{"formula": "heavily niobium-doped ZnO (P63mc, 2.78% of the zinc replaced, 1.2×10²¹ dopant atoms/cm³)", "case": "periodic array of neutral dopants, at the undoped r2SCAN lattice, site symmetry m, no spin-orbit coupling", "xc": "TASK on r2SCAN geometries", "remark": "not checked against measurements; another form is close in energy, and other methods may prefer it; one dopant per cell can't show mixed charge states", "number of free electrons donated by each dopant atom": 1}